{"formula": "(010)-oriented orthorhombic BaGe2 surface", "xc": "r²SCAN", "surface energy per unit area [J/m2]": 0.51}
{"formula": "(010)-oriented NO6Ta3 surface", "sg": "#8", "xc": "r²SCAN", "surface energy per unit area [J/m2]": 1.11}
{"formula": "CaB6", "sg": "Pm-3m", "case": "(111) surface", "xc": "r2SCAN+rVV10", "surface energy per unit area [J/m2]": 2.26}
{"formula": "platinum copper germanide Pt14CuGe", "sg": "#10", "case": "(001) surface plane", "xc": "r²SCAN", "surface energy per unit area [J/m2]": 1.50}